monoclinic lithium lanthanum molybdenum oxide (LiLa₂MoO₆) (P2₁/c), N_{O} (site 2 of 3), 1-in-24 replacement by DFT (r2SCAN) => total spin magnetic moment of the cell 3 μ_B, largest local magnetic moment (spin contribution) 0.551 μ_B
BaNiO3 (P63mc), W substituting for Ni, 1 in 6 by BEEF-vdW => total spin magnetic moment of the cell 1.999 μ_B, largest local magnetic moment (spin contribution) 1.359 μ_B